Simulation summary

Calculations on a (001) film of BaSr (about 10 Å thick, with Eu for the outermost Sr) with PBEsol+SOC yield a workfunction of 2.43 eV. With r2SCAN, we obtain for the monoclinic Pd$_8$AuSn$_2$ (100) surface (C2/m) (film 13.3 angstroms in thickness) a workfunction of 4.57 eV. Calculations on a 2D sheet of monoclinic HfZr$_3$S$_8$ (P2/m) (1 ML) with MGGAC yield an ionization energy of 7.20 eV. With LDA, we obtain for Co3Si3Ge (Cm) (remark: doubtful: it includes the strain energy of another functional's geometry) a formation energy from the elements of -0.32 eV atom⁻¹. With r2SCAN+rVV10, we obtain for a 2D sheet of rhombohedral Ca$_2$MnI$_6$ (R-3) (1 ML) an ionization energy of 6.49 eV. Calculations on the hexagonal beryllium nitride (10-10) surface (film 9.8 angstroms in thickness) with SCAN+rVV10 yield an ionization energy of 5.24 eV. With HSE06, we obtain for the triclinic Mg$_2$CuAs$_2$O$_8$ (001) surface (P-1) (film 12.4 angstroms in thickness) an ionization energy of 8.82 eV. With r2SCAN, we obtain for Co incorporated on the Mn sublattice (CoMn) (site 2 of 2) in rhombohedral CaMn$_2$SnO$_6$ (R3) (1-in-8 replacement) a cell spin magnetic moment of 30 μB and a largest on-site spin moment of 4.093 μB. With PBEsol, we obtain for Zr5Pb3 (P63/mcm) a density of states within about 0.4 eV of the Fermi energy of 0.711 states/eV per atom. Calculations on neutral Ar at an interstitial site (Ar$_{i}$) in orthorhombic YSc$_2$InN$_4$ (Pmmm) (32-atom cell, chemical potentials of the pure elements) with rSCAN (remark: doubtful: it includes the strain energy of another functional's geometry) yield an energy of formation of 9.54 eV. Calculations on hexagonal CaSe (calcium selenide) (P6$_3$/mmc) with GLLB-SC yield a calculated energy band gap of 4.81 eV. Experimentally, CaSe (NaCl type, Fm-3m) has a band gap of 3.85 eV (single crystal, 2 K, indirect, X conduction band to Γ valence band). With PET-OMat-S (machine-learned potential), we obtain for tetragonal Ti$_2$TaSn (P4/mmm) a K$_0$ of 127 GPa.